Task: estimate the DFT (LDA) result for the (100) face of tetragonal calcium zinc gallium silicide (CaZn₂GaSi) (I4̄m2) (4.0 Å thin film).
Answer: calculated band gap 0.0 eV

Q: What does HSE12s give for tetragonal vanadium phosphide (V₃P) (I4̄)?
A: The calculated band gap is 0.0 eV.

Q: What does DFT-HSE06 give for Al2PAs (Pmn21)?
A: The calculated band gap is 2.3 eV.

Q: What does DFT-PBEsol give for Ba2Ca2Ag4TeS3F4 (I4mm)?
A: The calculated band gap is 1.1 eV.

Task: estimate the DFT-HSE06 result for the (110) face of tetragonal intermetallic MgNbZn₂ (P4/mmm) (4.1 Å thin film).
Answer: calculated band gap 0.0 eV

Task: estimate the DFT-HSE06 result for the (100) face of tetragonal copper oxide (CuO) (I4/m) (10.3 Å thin film).
Answer: calculated band gap 0.0 eV

Task: estimate the HISS+SOC result for the (100) face of tetragonal AlIn₂PSb₂ (I4̄m2) (6.6 Å thin film).
Answer: calculated band gap 0.8 eV

Q: What does BEEF-vdW give for a (0001) film of TaNi3 (about 13 Å thick, with Co for the outermost Ni)?
A: The calculated band gap is 0.0 eV.

Q: What does HLE16 give for triclinic BiInRb₂Br₄Cl₂ (P1)?
A: The calculated band gap is 2.5 eV.

Task: estimate the DFT-HSE06 result for the (010) face of orthorhombic magnesium cadmium oxide (MgCdO₂) (Pmmn) (6.7 Å thin film).
Answer: calculated band gap 2.7 eV

Task: estimate the DFT-PBEsol result for the (11-20) surface of BaCa2Br6 (P-31m) (11.0 Å film).
Answer: calculated band gap 4.4 eV

Q: What does r2SCAN+D3(BJ) give for Sc2BiSbSe6 (Cm)?
A: The calculated band gap is 1.2 eV.

Q: What does DFT-HSE06 give for tetragonal Ga₃CuAs₂Te₂ (P4̄m2)?
A: The calculated band gap is 0.9 eV.

Task: estimate the HSE06+D3 result for a 2D form of triclinic Si₂Te₂I (P1̄) (2L).
Answer: calculated band gap 2.1 eV

Task: estimate the DFT-HSE06 result for the (010) surface of HgZnTe2 (Pna21) (8.9 Å film).
Answer: calculated band gap 2.1 eV

Q: What does DFT-PBEsol give for the (100) face of tetragonal intermetallic Ir₄Ni₅ (I4/mmm) (7.8 Å thin film)?
A: The calculated band gap is 0.0 eV.

Task: estimate the evGW0@PBEsol result for CuBC4N4 (P-43m).
Answer: calculated band gap 5.8 eV

Q: What does HISS give for triclinic CrTeBr (P1̄)?
A: The calculated band gap is 1.0 eV.

Task: estimate the DFT-PBEsol result for the (100) face of tetragonal RhYPO (P4/nmm) (3.9 Å thin film).
Answer: calculated band gap 0.0 eV

Task: estimate the DFT-r2SCAN result for orthorhombic barium strontium oxide (BaSr₃O₄) (Amm2).
Answer: calculated band gap 2.4 eV

Q: What does DFT-HSE06 give for the (100) face of tetragonal lanthanum rhodium phosphide (LaRh₂P₂) (P4/nmm) (10.4 Å thin film)?
A: The calculated band gap is 0.0 eV.

Task: estimate the DFT-HSE06 result for the (010) face of monoclinic Bi₂ScS₄Cl (C2/m) (3.9 Å thin film).
Answer: calculated band gap 3.3 eV

Task: estimate the HSE12s result for tetragonal intermetallic Y₄ScCu₅ (P4/mmm).
Answer: calculated band gap 0.0 eV

Q: What does DFT-HSE06 give for monoclinic SnAuAgSrS₄ (C2)?
A: The calculated band gap is 1.6 eV.

Q: What does DFT-HSE06 give for the (110) surface of MnAl (Pm-3m) (14.4 Å film)?
A: The calculated band gap is 0.0 eV.

Task: estimate the optPBE-vdW result for the (112̄0) face of corundum-type In₂S₃ (6.6 Å thin film).
Answer: calculated band gap 0.7 eV
In the lab, bulk In2S3 (β, I41/amd) shows a band gap of 2.1 eV (indirect).

Task: estimate the DFT-PBEsol result for the (010) surface of Ca3Al2Ge4 (C2/m) (8.2 Å film).
Answer: calculated band gap 0.0 eV

Task: estimate the HSEsol+SOC result for hexagonal intermetallic Ta₂IrAl₃ (P6₃/mmc).
Answer: calculated band gap 0.0 eV

Q: What does DFT-HSE06 give for hexagonal intermetallic TiNbAl (P6₃/mmc)?
A: The calculated band gap is 0.0 eV.

Q: What does DFT (LDA) give for hexagonal intermetallic TiTaAl (P6₃/mmc)?
A: The calculated band gap is 0.0 eV.

Task: estimate the DFT-r2SCAN result for tetragonal holmium nickel germanide (HoNi₂Ge₂) (I4/mmm) (remark: not the ground state; doubtful: the cell isn't fully relaxed).
Answer: calculated band gap 0.0 eV

Q: What does r2SCAN+D3(BJ)-ATM give for monoclinic barium arsenide (BaAs₃) (P2₁/c)?
A: The calculated band gap is 1.3 eV.